Computed values

crystal	symmetry	functional	remark	result
tetragonal IrCs2O2Cl4	I4/mmm, No. 139	r2SCAN+rVV10	-	sizes of spin moments (with spin-orbit coupling, Ir) 0.26 μB; sizes of spin moments (with spin-orbit coupling, O) 0.27 μB; net spin moment (with spin-orbit coupling) 1.00 μB per formula unit
rhombohedral NiMgAs	R-3m, No. 166	DFT-r2SCAN	-	electrons per atom (filled shells, Ni 3d) 9.0; band centre from the Fermi level (filled shells, Ni 3d) -2.06 eV; electrons per atom (filled shells, As 4s) 1.7; band centre from the Fermi level (filled shells, As 4s) -11.83 eV; electrons per atom (filled shells, As 4p) 4.5; band centre from the Fermi level (filled shells, As 4p) -3.91 eV
hexagonal Bi2NiMg6	P-62m, No. 189	DFT-r2SCAN	-	width of hyperbolic range 0.70 eV; mean interband ε2 from 800 to 2500 nm 13
tetragonal Al2Ir2NiVTi2	P-4m2, No. 115	DFT-r2SCAN	-	bulk modulus 199 GPa
tetragonal BiGa2La	P4/mmm, No. 123	r2SCAN+rVV10	metallic, and in good metals electrons carry most of the heat	bulk over shear modulus 1.61; longitudinal sound speed 3.67 km/s; transverse sound speed 2.14 km/s; mean sound speed 2.37 km/s; Debye temperature 242 K; minimum lattice thermal conductivity 0.52 W/(m K)
hexagonal Cu2Pt3Ba	P6/mmm, No. 191	DFT-r2SCAN	metallic, and in good metals electrons carry most of the heat	electronic thermal conductivity by Wiedemann Franz at 300 K 40 W/(m K); bulk over shear modulus 2.26; longitudinal sound speed 4.13 km/s; transverse sound speed 2.18 km/s; mean sound speed 2.43 km/s; Debye temperature 276 K; minimum lattice thermal conductivity 0.69 W/(m K)
orthorhombic AlZn2BaGe	Imm2, No. 44	DFT-r2SCAN	-	formation energy -0.38 eV/atom
tetragonal Pd3RhSc4	P4/mmm, No. 123	DFT-r2SCAN	-	interband ε2 (3 eV) 4.6; interband ε2 (5 eV) 14
cubic Pd2CsF6	Fd-3m, No. 227	DFT-HSE06	-	computed gap of one spin 3.58 eV
triclinic Ni7P6O24	P-1, No. 2	r2SCAN+U	-	states at the Fermi level 0.26 per eV per atom
Cm2CF2	P-3m1	r2SCAN shifted to the HSE06 gap	-	computed onset above band gap 0.06 eV; onset of direct absorption at 10 per μm 1.98 eV; direct absorption at 589 nm 14 per μm; efficiency of an ideal solar cell 0.5 μm thick by direct absorption 26.4 %
monoclinic Pd8ScSb2	C2/m, No. 12	DFT-r2SCAN	-	resistivity times mean free path along worst axis 31.1 ×10⁻¹⁶ Ω m²
orthorhombic Ru10V3Sc3B4	Amm2, No. 38	DFT-r2SCAN	-	electrons per atom (filled shells, Sc 3d) 1.8; band centre from the Fermi level (filled shells, Sc 3d) -2.15 eV; electrons per atom (filled shells, V 3d) 3.7; band centre from the Fermi level (filled shells, V 3d) -2.24 eV; electrons per atom (filled shells, Ru 4d) 7.3; band centre from the Fermi level (filled shells, Ru 4d) -2.70 eV
α-RbN3	I4/mcm	DFT-HSE06	-	computed band gap 5.54 eV
trigonal ordered Hf0.25Ti0.75As	P3m1, No. 156	DFT-r2SCAN	-	shear modulus 77.8 GPa; Young's modulus 194 GPa; Poisson ratio 0.25; density 7.20 g/cm³; hydrostatic bulk modulus 127 GPa; universal anisotropy index 0.68
SrMgZn17	R3m	DFT-r2SCAN	-	mean Bader basin volume (Sr) 17.6 Å³; mean Bader basin volume (Mg) 7.6 Å³; mean Bader basin volume (Zn) 16.2 Å³